{"formula": "AlAuLa₂Te₅", "sg": "Cmc2₁", "xc": "r2SCAN + SOC", "valence-band spin splitting [meV]": 11, "valence-band spin-splitting strength αv [eV Å]": 0.40, "conduction-band spin splitting [meV]": 15, "spin-splitting strength α in the conduction band [eV Å]": 0.39}
{"formula": "Zn₄Au₃Ba₂Ge", "sg": "P4̄m2", "xc": "r2SCAN", "C11 [GPa]": 92.1, "C12 [GPa]": 41.7, "C13 [GPa]": 56.2, "C33 [GPa]": 87.8, "C44 [GPa]": 18.6, "C66 [GPa]": 8.3}
{"formula": "Sn₂KP₂", "sg": "R3̄m", "xc": "r2SCAN+rVV10", "Re(ε) at 633 nm": 12, "absorptive part ε2 of the complex permittivity for 633 nm light": 4.6}
{"formula": "NiP₂O₇", "sg": "P2₁", "xc": "r2SCAN+U", "slope of Eg versus pressure [meV/GPa]": 51.8, "calculated band gap volume deformation potential [eV]": -4.29, "calculated V(∂Eg^dir/∂V) [eV]": -4.36, "bulk modulus under hydrostatic loading [GPa]": 82.9}
{"formula": "Sn₂GaV₂", "sg": "Cmce", "xc": "r2SCAN", "elastic shear modulus [GPa]": 69.1, "Young's modulus (Y) [GPa]": 169, "transverse contraction ratio": 0.22, "mass per unit volume [g/cm^3]": 7.62, "bulk modulus under hydrostatic loading [GPa]": 100, "universal elastic anisotropy index": 0.07}
{"formula": "Sn₄Pt₃IrCa₂", "sg": "P4̄m2", "xc": "r2SCAN", "Vzz(Ca) [×10²¹ V/m²]": 0.95, "Ca quadrupolar asymmetry parameter ηQ": 0.27, "magnitude of the Ca quadrupole coupling constant [MHz]": 0.933, "highest nuclear quadrupole resonance frequency of calcium [MHz]": 0.198}
{"formula": "Pt₃TaMg₂Sb₃", "sg": "Cc", "xc": "r2SCAN", "C46 [GPa]": -10.3}
{"formula": "AgBiSnS3", "sg": "P21/m", "xc": "r2SCAN shifted to the HSE06 gap + SOC", "static index of refraction (electronic only)": 3.58, "ε∞": 12.8, "refractive index at 589 nm": 4.22, "long-wavelength birefringence": 0.446, "birefringence at a wavelength of 589 nm": 0.889, "direct optical absorption onset E_onset at 1 μm⁻¹ [eV]": 1.32}
{"formula": "PtCo₂W", "sg": "I4̄m2", "xc": "r2SCAN", "absorption cross section per particle volume (C_abs/V) for a small sphere immersed in water, 400 to 700 nm [μm²/μm³]": 7.0, "absorption cross section per particle volume (C_abs/V) for a small sphere immersed in water, 700 to 1350 nm [μm²/μm³]": 3.3}
{"formula": "RuCr₂N", "sg": "R3m", "xc": "r2SCAN", "Cr 3d PDOS per atom integrated over occupied states": 4.8, "centroid of the occupied Cr 3d PDOS (EF = 0) [eV]": -2.63, "Ru 4d PDOS per atom integrated over occupied states": 7.2, "centroid of the occupied Ru 4d PDOS (EF = 0) [eV]": -2.76, "N 2p PDOS per atom integrated over occupied states": 4.1, "centroid of the occupied N 2p PDOS (EF = 0) [eV]": -5.92}
{"formula": "GaPd₂Mg₂Sc₅", "sg": "P4/mbm", "xc": "r2SCAN", "heat of formation [eV/atom]": -0.5}
{"formula": "PdRh₈", "sg": "I4/mmm", "xc": "r2SCAN", "unscreened intraband plasma energy [eV]": 7.22, "lowest unscreened intraband plasma energy over electric-field directions [eV]": 7.14, "lowest plasmon frequency [eV]": 8.90, "localised surface plasmon Q factor (−ε1/ε2) for 633 nm light": 1.3, "αs (opaque sample) [%]": 16, "luminous transmittance T_lum for a 10 nm thin film [%]": 11}
{"formula": "NiCr(PO4)2", "sg": "P21/m", "xc": "r2SCAN+U", "electron effective mass along a [m₀]": 2.1, "me* (⊥ ab) [m₀]": 16}
{"formula": "RaTe₂", "sg": "C2/c", "xc": "r2SCAN+rVV10", "formation energy relative to the convex hull [meV atom⁻¹]": 31, "cohesive energy [eV/atom]": 3.56, "mass per unit volume [g/cm^3]": 6.17, "heat of formation with spin-orbit effects included [eV/atom]": -1.328}
{"formula": "CuSrBaGeSi₂", "sg": "Fmmm", "xc": "r2SCAN", "density of states at the Fermi energy [per eV per atom]": 0.16}
{"formula": "Ru₅FeNb₂B₂", "sg": "P4/mbm", "xc": "r2SCAN", "Vzz(B) [×10²¹ V/m²]": 0.19, "B quadrupolar asymmetry parameter ηQ": 0.64, "magnitude of the B quadrupole coupling constant [MHz]": 0.190, "highest nuclear quadrupole resonance frequency of boron [MHz]": 0.101}